Calculated properties

Ru(CH₃NC(CH₂)NCH₃)* on Ru(101̄1) by rev-vdW-DF2 → d_min(Ru_ads-Ru_surf) 2.41 Å, closest C(ads)–Ru(surf) contact 2.21 Å, closest N(ads)–Ru(surf) contact 2.10 Å, d_C–C of the adsorbed species 1.43 Å, intra-adsorbate Ru–N bond length 2.01 Å, longest intra-adsorbate C-N bond length 1.48 Å